HSE06-D3(BJ)//r2SCAN+rVV10 predicts that the reaction BH2* → BH* + H* (decomposition of an adsorbed fragment; the group's H moves to a surface Si atom that is three or more bonds from its site, and its B atom bonds to a surface Si atom that is two bonds from its site) at neighbouring atoms of two dimers in one row (Si-BH2 and Si-H) on otherwise clean Si(001)-2×1 (2.36 nm² cell) (remark: r2SCAN+rVV10 missed its lab check on barriers; a state with two lone dangling bonds may have a lower, spin-polarized form; the reference surface isn't in its lowest form; the surface rearranged as it relaxed) has an activation energy of 1.45 eV and a reverse activation energy of 2.11 eV.
RPBE//r2SCAN+rVV10 gives the reaction O-SiH2(NEt2)* → O-SiH3* + EtN=CHMe (β-hydride elimination; following O-H* + SiH2(NEt2)2 → O-SiH2(NEt2)* + HNEt2; the grafted Si is bonded to one O of the surface) on amorphous SiO₂ with a surface OH concentration of 4.1 per nm² (1.45 nm² cell) (remark: not checked against measurements; one patch of a glass that a learned potential made) an activation energy of 2.52 eV and an Eb,rev referenced to the adsorbed products of 1.64 eV.